First-principles data

Task: estimate the PBEsol result for Sr2PdH4 (I4/mmm, no. 139).
Answer: volume per atom 14.3 Å^3/atom

Task: estimate the r²SCAN result for CsNaMnCl4Br2 (I-4m2, no. 119).
Answer: volume per atom 28.6 Å^3/atom

Task: estimate the PBEsol result for TiNi5 (Cmmm, no. 65).
Answer: elastic-constant Debye temperature T_D 496.7 K

Task: estimate the r²SCAN result for AgSn2Sb (R-3m, no. 166) (-1% (0001) biaxial strain).
Answer: volume per atom 26.1 Å^3/atom